At the DFT-HSE06 level, the (010) surface of TiCo in Pnma (6.1 Å film) (remark: doubtful: it includes the strain energy of another functional's geometry) shows a surface energy of 2.6 J/m².
At the PET-OMat-S (machine-learned potential) level, a neutral Mo-on-W antisite (site 3 of 3) in TaW6Mo in P4/mmm (32-atom cell, from the pure elements) shows a defect formation energy of -0.1 eV.
At the MACE-MPA-0 (machine-learned potential) level, V8Ni in I4/mmm shows a lowest optical phonon at the zone centre (negative if imaginary) of 118.1 cm⁻¹.
At the DFT-HSE06 level, a neutral Pt antisite on the La site (next to 3 Pt) in tetragonal Pt₅IrLa₈ in I4̄ (28-atom supercell, referenced to the pure elements) (remark: doubtful: it includes the strain energy of another functional's geometry) shows a defect formation energy of 0.6 eV.
According to DFT-r2SCAN, a neutral Ge-on-Sn antisite in BaSn2Ge2 in I4/mmm (25-atom cell, from the pure elements) has a defect formation energy of 0.2 eV.
According to DFT-HSE06, trigonal MnLiRb₂H₆ in P3̄m1 has a net moment of 0.2 μB per atom.
At the DFT-r2SCAN level, the (101̄0) facet of rhombohedral InMg₅ in R32 (slab thickness = 7.9 Å) shows a work function of 3.6 eV.
At the DFT-r2SCAN level, Cu incorporated on the Mg sublattice in cubic Ti₃MgC in Pm3̄m (site fraction 1/7) shows a density of states within about 0.4 eV of the Fermi level of 0.584 states/eV per atom.
At the LDA+U level, Sc incorporated on the vanadium sublattice in monoclinic V₂MgO₆ in C2/m (site fraction 1/6) (remark: doubtful: the run may have ended in a false, metastable or unconverged electronic or spin state) shows a net spin moment of the cell of 0.194 μB and a largest spin moment on one atom of 0.268 μB.
At the DFT-r2SCAN level, orthorhombic Sn₂Zr₈C₄SbAs in Imm2 shows a density of states within about 0.4 eV of the Fermi level of 0.384 states/eV per atom and an energy of mixing from Zr4SnC2Sb and Zr4SnC2As in the P-6m2 structure of 18.94 meV/atom.
According to r2SCAN+D3(BJ), a neutral vacant Cl site in orthorhombic Cu₂LiKCl₄ in I222 (32-atom supercell, referenced to the pure elements) has a defect formation energy of 4.4 eV.
At the DFT-r2SCAN level, the (110) facet of half-Heusler NiScSb (slab thickness = 8.5 Å) shows a mean distance to the nearest neighbour of 2.530 Å, a distance between the film's outermost nuclei of 6.731 Å and a shortest distance between two atoms of 2.422 Å.
At the DFT-r2SCAN level, RhCoRu2Ni2 in Cm shows a net moment of 0.8 μB per atom.
According to DFT-r2SCAN, CuAl7 in P4/mmm has a density of states within about 0.4 eV of the Fermi level of 0.343 states/eV per atom.
According to DFT-PBEsol, the (010) facet of monoclinic WLuO₄ in P2/c (slab thickness = 5.5 Å) has a work function of 3.6 eV.
According to DFT-r2SCAN, the (100) facet of orthorhombic RhNbAs₂ in Pnma (slab thickness = 8.5 Å) has a work function of 4.7 eV.
At the DFT-PBEsol level, hexagonal InTi₄GeC₂ in P6̄m2 shows a density of states within about 0.4 eV of the Fermi level of 0.397 states/eV per atom.
According to DFT-r2SCAN, a neutral Sc vacancy in Sc3NiGa3Si2 in P31m (27-atom cell, from the pure elements) has a defect formation energy of 2.6 eV.
At the DFT-r2SCAN level, Ge substituting for Ta (13-fold site) in Ta2Se in P4/nmm (6.25% Ge) shows a density of states within about 0.4 eV of the Fermi level of 0.459 states/eV per atom.
According to PET-OMat-S (machine-learned potential), Sb incorporated on the Se sublattice in tetragonal PbSe₂ in I4/mcm (site fraction 1/16) has a substitution energy of 0.8 eV.
At the r2SCAN+SOC level, a neutral La interstitial in orthorhombic AuNiLa₂Mg₄ in Amm2 (32-atom supercell) shows a density of states within about 0.4 eV of the Fermi level of 0.616 states/eV per atom.
According to DFT-HSE06, B20 NiSi has a density of states within about 0.2 eV of the Fermi level of 0.227 states/eV per atom.
At the GAM level, the (100) facet of monoclinic Ga₃Ni₂Ca₂ in C2/m (slab thickness = 13.4 Å) shows a work function of 3.2 eV.
According to DFT-HSE06, the (100) facet of orthorhombic PtZr₂Si₂ in Immm (slab thickness = 5.7 Å) has a work function of 4.1 eV.